Simulation summary

[r2SCAN meta-GGA] tetragonal Ag12 In1 Mg3 in P4/mmm: mean Bader basin volume (Mg) = 6.2 Å³, mean Bader basin volume (Ag) = 20.5 Å³, mean Bader basin volume (In) = 18.4 Å³
[r2SCAN meta-GGA] cubic I1 Mo1 Se1 in F-43m: mean Bader basin volume (Mo) = 14.8 Å³, mean Bader basin volume (Se) = 25.9 Å³, mean Bader basin volume (I) = 34.0 Å³
[r²SCAN+rVV10] K3Ag2PbCl9 in P-3m1: wavelength (dip in reflectance) = 510 nm, reflectance (dip in reflectance) = 1 %
[r2SCAN meta-GGA] trigonal Ga3 Mg2 Y1 in P-3m1: wavelength (dip in reflectance) = 520 nm, reflectance (dip in reflectance) = 64 %